According to DFT (r2SCAN), Bi1 O6 Pd1 Pt1 (No. 163) has a net spin moment of 0.00 μB/atom.
According to r2SCAN+rVV10, Cl4 Cu2 Rb1 Tl1 (No. 23) has a DOS-weighted average of E − E_VBM over occupied Cu 3d states of -1.09 eV, an electron occupation of the 3p subshell per chlorine atom of 5.6 and a DOS-weighted average of E − E_VBM over occupied Cl 3p states of -3.61 eV.